Simulation summary

Compound, Symmetry, Case, Method, Remark, Result
Mg3In2Ga, -, "(010) thin film, thickness ≈ 14 Å, indexed as {110} in the underlying tetragonal cell, Ge substituted for the outermost Ga", TM, doubtful, electronic DOS in a window of about ±0.2 eV centered on the Fermi energy 0.386 states/eV per atom
UHg2, P6/mmm, "(10-10) surface, 4.4 Å film", PBEsol+SOC, -, electronic DOS in a window of about ±0.2 eV centered on the Fermi energy 2.120 states/eV per atom; highest spin moment of any atom 2.915 Bohr magnetons; highest atom-resolved orbital moment mL in absolute value 2.314 Bohr magnetons
ordered Sr0.375Ca0.625, "R-3m, rhombohedral", -, PBEsol, -, electronic DOS in a window of about ±0.2 eV centered on the Fermi energy 1.212 states/eV per atom; G_VRH 7.68 GPa; E_VRH 19.77 GPa; elastic tensor component C11 31.13 GPa; elastic tensor component C12 9.46 GPa; elastic tensor component C13 6.45 GPa
ScAu5, -, "(010) thin film, ~8 Å thick, outermost Au replaced by Pt", r2SCAN, -, electronic DOS in a window of about ±0.2 eV centered on the Fermi energy 0.344 states/eV per atom
SrRh2As2(001) slab, "P21/c, monoclinic", 12.6 Å thick layer, r2SCAN, -, electronic DOS in a window of about ±0.2 eV centered on the Fermi energy 0.307 states/eV per atom
Hf2NiAsP, "P63/mmc, hexagonal", -, r2SCAN+rVV10, -, electronic DOS in a window of about ±0.2 eV centered on the Fermi energy 0.196 states/eV per atom
Co3Zn2Ge2, "R-3m, rhombohedral", -, PBEsol, -, electronic DOS in a window of about ±0.2 eV centered on the Fermi energy 0.671 states/eV per atom; G_VRH 71.48 GPa; E_VRH 187.4 GPa; elastic tensor component C11 300.3 GPa; elastic tensor component C12 148.3 GPa; elastic tensor component C13 92.88 GPa
BaIr2, P4332, "(001) surface, 8.4 Å film", HSE06, -, electronic DOS in a window of about ±0.2 eV centered on the Fermi energy 0.478 states/eV per atom
Sr2Ga3, Cmcm, "(001) surface, 8.6 Å film", r2SCAN+D3(BJ), -, electronic DOS in a window of about ±0.2 eV centered on the Fermi energy 0.669 states/eV per atom
ordered ScIn0.8Ga0.2(110) slab, "P4/mmm, tetragonal", 9.0 Å thick layer, HSEsol, -, electronic DOS in a window of about ±0.2 eV centered on the Fermi energy 0.485 states/eV per atom
Y2PtTe, "R-3m, rhombohedral", -, PBEsol, -, electronic DOS in a window of about ±0.2 eV centered on the Fermi energy 0.574 states/eV per atom; avg. Fermi velocity vF 3.568 10⁵ m/s
V5GaAl2, -, "(100) thin film, thickness ≈ 9 Å, indexed as {110} in the underlying tetragonal cell", HSE06, -, electronic DOS in a window of about ±0.2 eV centered on the Fermi energy 0.491 states/eV per atom
Ni3Sn2Sb(100) slab, "Cmcm, orthorhombic", 5.9 Å thick layer, LDA, doubtful, electronic DOS in a window of about ±0.2 eV centered on the Fermi energy 0.494 states/eV per atom
Cu2Zn3(100) slab, "Fdd2, orthorhombic", 4.3 Å thick layer, BEEF-vdW, doubtful, electronic DOS in a window of about ±0.2 eV centered on the Fermi energy 0.319 states/eV per atom
La3Rh2In3(010) slab, "C2/m, monoclinic", 4.8 Å thick layer, HSEsol, -, electronic DOS in a window of about ±0.2 eV centered on the Fermi energy 0.729 states/eV per atom
MgNi2In, -, "(10-10) film, about 11 Å thick (on the ordered crystal's own axes), with Tl for the outermost In", HSE06, -, electronic DOS in a window of about ±0.2 eV centered on the Fermi energy 0.454 states/eV per atom
WCr3(110) slab, "Fm-3m, cubic", 10.3 Å thick layer, r2SCAN, -, electronic DOS in a window of about ±0.2 eV centered on the Fermi energy 0.825 states/eV per atom
BaYBi, I4/mmm, "(001) surface, 9.1 Å film", MVS, -, electronic DOS in a window of about ±0.2 eV centered on the Fermi energy 1.522 states/eV per atom
ZrCuGa(11-20) slab, "P-6m2, hexagonal", 4.1 Å thick layer, r2SCAN, -, electronic DOS in a window of about ±0.2 eV centered on the Fermi energy 1.152 states/eV per atom
NbMo, -, "(110) film, about 9 Å thick, with W for the outermost Nb", r2SCAN, doubtful, electronic DOS in a window of about ±0.2 eV centered on the Fermi energy 0.615 states/eV per atom
Sc4RhAu2Ag(10-10) slab, "R-3m, rhombohedral", 6.8 Å thick layer, r2SCAN+SOC, -, electronic DOS in a window of about ±0.2 eV centered on the Fermi energy 0.777 states/eV per atom
RuZn2Si(10-10) slab, "P63/mmc, hexagonal", 10.3 Å thick layer, r2SCAN+SOC, doubtful, electronic DOS in a window of about ±0.2 eV centered on the Fermi energy 0.410 states/eV per atom
MgPd4Sn2, R-3m, -, HSE06, -, electronic DOS in a window of about ±0.2 eV centered on the Fermi energy 0.372 states/eV per atom
Mg3TiNi4(110) slab, "P4/mmm, tetragonal", 10.5 Å thick layer, PBEsol, -, electronic DOS in a window of about ±0.2 eV centered on the Fermi energy 0.676 states/eV per atom
Ag2Zn3Ga2(100) slab, "C2/m, monoclinic", 17.3 Å thick layer, HSE06, -, electronic DOS in a window of about ±0.2 eV centered on the Fermi energy 0.267 states/eV per atom
Zr6AlAs2, -, "(10-10) thin film, thickness ≈ 13 Å, indices referred to the ordered cell, Ti substituted for the outermost Zr", PBEsol, -, electronic DOS in a window of about ±0.2 eV centered on the Fermi energy 0.802 states/eV per atom; spin polarisation of the electronic states near the Fermi level 24.25 %; highest spin moment of any atom 0.869 Bohr magnetons
Zr2Ga(11-20) slab, "P63/mmc, hexagonal", 9.6 Å thick layer, HSE06, -, electronic DOS in a window of about ±0.2 eV centered on the Fermi energy 0.767 states/eV per atom
Au2Cu2Sn, P4/mbm, "(100) surface, 10.4 Å film", r2SCAN, -, electronic DOS in a window of about ±0.2 eV centered on the Fermi energy 0.300 states/eV per atom
MgRuCoGe, "F-43m, cubic", -, r2SCAN, -, electronic DOS in a window of about ±0.2 eV centered on the Fermi energy 0.386 states/eV per atom; avg. Fermi velocity vF 5.949 10⁵ m/s
fluorite-type NpH2(111) slab, -, 14.8 Å thick layer, rVV10, not the ground state, electronic DOS in a window of about ±0.2 eV centered on the Fermi energy 0.921 states/eV per atom; spin polarisation of the electronic states near the Fermi level 68.77 %; highest spin moment of any atom 3.031 Bohr magnetons
D022 NbAl3(100) slab, "I4/mmm, tetragonal", 7.6 Å thick layer, rev-vdW-DF2, -, electronic DOS in a window of about ±0.2 eV centered on the Fermi energy 0.622 states/eV per atom
Zr4TiZn, P4/mmm, -, WC, -, electronic DOS in a window of about ±0.2 eV centered on the Fermi energy 1.304 states/eV per atom